Within HSE06 (partly with r2SCAN force constants) + T-matrix and Boltzmann transport, substitutional germanium on the carbon site (Ge_C) in 3C-silicon carbide (defect charge +2, spin moment 2 μB, concentration 1·10²⁰ cm⁻³, neglecting scattering by free electrons and holes) (remark: the same calculation in r2SCAN missed its lab check on dopants that give free carriers; the defect's scattering is probably a little low; leaves out scattering by the defect's spin or reorientation; may not be converged in the phonon mesh; rough, as its electronic state depends on the k-points) is found to have a loss of lattice thermal conductivity (LTC) at 300 K of 65 % and a Δ(1/κ) at 300 K of 3.4 m K/kW.